hexagonal FeSb3Zr5 (No. 193), point defect Sn_Sb, 1 in every 12 substituted by PBEsol => substitution energy 0.27 eV
orthorhombic CuPbS3Y (No. 62), point defect Sn_Pb, 1 in every 8 substituted by vdW-DF-cx (remark: doubtful: it includes the strain energy of another functional's geometry) => substitution energy 0.36 eV
W2S3Se (P3m1), P substituting for Se, 1 in 4 by rev-vdW-DF2 => substitution energy 1.19 eV
SrO6Br2 (Cc), S substituting for O (site 6 of 6), 1 in 24 by r2SCAN => substitution energy 1.99 eV
orthorhombic Cu2HgS4Si (No. 31), point defect Pt_Hg, 1 in every 4 substituted by PBEsol => substitution energy 1.09 eV
rhombohedral AsIPb2 (No. 160), point defect P_As, 1 in every 7 substituted by HSE06 => substitution energy 0.23 eV
monoclinic As6GaIn7Sb2 (No. 6), point defect Sn_In (site 6 of 7), 1 in every 14 substituted by r2SCAN (remark: doubtful) => substitution energy 1.02 eV
tetragonal AlMgSn2Sr (No. 119), point defect Ga_Sn, 1 in every 10 substituted by PBEsol => substitution energy 0.00 eV
CaLa2CoBi (P2/m), Sr substituting for La, 1 in 12 by PBEsol => substitution energy 0.56 eV
Hg7Se3Te4 (Cm), Ga substituting for Hg (site 6 of 7), 1 in 21 by HSE06 => substitution energy -0.25 eV
D019 WIr3 (P63/mmc), Y substituting for W, 1 in 6 by r²SCAN+SOC (remark: doubtful: it includes the strain energy of another functional's geometry) => substitution energy -0.68 eV
hexagonal C2GaSeTi4 (No. 187), point defect Nb_Ti (site 2 of 2), 1 in every 16 substituted by rev-vdW-DF2 (remark: doubtful: it includes the strain energy of another functional's geometry) => substitution energy 0.26 eV
LiSbF6 (R-3), Hg substituting for Li, 1 in 4 by PBEsol => substitution energy 5.59 eV
rhombohedral MgNSr3 (No. 166), point defect F_N, 1 in every 7 substituted by r2SCAN => substitution energy -5.31 eV
tetragonal CuOSeY (No. 129), point defect Zn_Cu, 1 in every 8 substituted by optB88-vdW (remark: doubtful: it includes the strain energy of another functional's geometry) => substitution energy 0.92 eV
GeO3Zn ilmenite, point defect Se_Zn, 1 in every 8 substituted by PBEsol => substitution energy 4.84 eV
velikite (Cu2HgS4Sn), point defect Mg_Cu, 1 in every 8 substituted by PBEsol => substitution energy -1.37 eV
hexagonal Sc5Si3 (No. 193), point defect Hf_Sc (8-fold site), 1 in every 30 substituted by HSE06 => substitution energy 0.29 eV
Ca2La2Ru (P2/m), Ni substituting for Ru, 1 in 6 by HSE06 (remark: doubtful: it includes the strain energy of another functional's geometry) => substitution energy 0.15 eV
orthorhombic Ag2ClF2 (No. 70), point defect Br_Cl, 1 in every 6 substituted by SOGGA (remark: doubtful: it includes the strain energy of another functional's geometry) => substitution energy 0.08 eV
W3VSe8 (P-6m2), Sb substituting for Se (site 3 of 4), 1 in 24 by PET-OMat-S (machine-learned potential) (remark: doubtful: it includes the strain energy of another functional's geometry) => substitution energy 1.74 eV
CoCu7 (P2/m), Ni substituting for Cu (site 4 of 5), 1 in 28 by PBEsol => substitution energy -0.03 eV
cubic ordered In0.75Ga0.25Bi (No. 215), point defect Al_Ga, 1 in every 4 substituted by SG4 (remark: doubtful: it includes the strain energy of another functional's geometry) => substitution energy 0.21 eV
ReAgF6 (R-3), Fe substituting for Re, 1 in 4 by r2SCAN => substitution energy 0.58 eV
orthorhombic CdSSeZn (No. 25), point defect Li_Zn (site 2 of 3), 1 in every 6 substituted by PET-OMat-S (machine-learned potential) => substitution energy -0.03 eV
rhombohedral La2O6ScY (No. 146), point defect Sr_La (site 2 of 2), 1 in every 6 substituted by optPBE-vdW (remark: doubtful: it includes the strain energy of another functional's geometry) => substitution energy 3.41 eV
rhombohedral Cd3HgS3Se (No. 160), point defect Bi_Hg, 1 in every 4 substituted by PBEsol (remark: doubtful: two programs disagree under PBEsol) => substitution energy 0.95 eV
orthorhombic Cu2S3Si (No. 36), point defect Sb_Cu, 1 in every 12 substituted by r²SCAN+rVV10 => substitution energy 3.09 eV
Hf7C3 (R-3m), Nb substituting for Hf (site 2 of 4), 1 in 28 by PET-MAD-S 1.6 (machine-learned potential) => substitution energy 0.50 eV
tetragonal ordered Cd0.5Zn0.5S (No. 119), point defect Se_S (next to 2 Cd and 2 Zn), 1 in every 16 substituted by PBEsol => substitution energy 0.28 eV
hexagonal NbNi7 (No. 187), point defect Al_Ni (site 3 of 3), 1 in every 21 substituted by MACE-MPA-0 (machine-learned potential) => substitution energy -0.97 eV
cubic InRhZnZr (No. 216), point defect W_Zr, 1 in every 8 substituted by HSE06 (remark: doubtful: it includes the strain energy of another functional's geometry) => substitution energy 2.60 eV